the reaction Mo(CO)6* → Mo(CO)5* + CO* on Mo(111) / r2SCAN+rVV10//rev-vdW-DF2 (remark: this method puts whole depositions too far uphill) / ΔE of reaction with adsorbates at infinite separation -1.22 eV
reaction Ru(cymene)* + O* → Ru(cyclo[C(CH(CH2)(CH3))CHCHC(CH3)CHCH])* + OH* on Ru(10-15), cymene: p-cymene / RPBE//rev-vdW-DF2 (remark: this method puts whole depositions too far uphill) / ΔE of reaction with adsorbates at infinite separation -0.03 eV
amorphous SiO<sub>2</sub> with 4.1 OH/nm², reaction O-H* + Hf(NEtMe)4 → O-Hf(NEtMe)3* + HNEtMe (Hf(NEtMe)4 = tetrakis(ethylmethylamido)hafnium) at a full inhibitor layer of acetic acid (bound by AcOH + OH* → C2H3O2* + H2O; 3.4 per nm²), 1.45 nm² supercell / r2SCAN+rVV10 (remark: not checked against measurements; one patch of a glass that a learned potential made; the slab has a lower form) / E(adsorbed products) − E(separated reactants) -1.14 eV / energy of the separated products relative to the separated reactants -1.08 eV
bare Cu(111), reaction [C2H5S]* + Ru(EtCp)2 → EtCp* + [C2H5S]Ru(EtCp) (Ru(EtCp)2 = bis(ethylcyclopentadienyl)ruthenium) at a full inhibitor layer of ethanethiol (bound by EtSH → C2H5S* + ½ H2; 6.1 per nm²), less one molecule per cell,, 1.48 nm² cell / rev-vdW-DF2//r2SCAN+rVV10 (remark: not checked against measurements) / energy of the separated products relative to the separated reactants 2.76 eV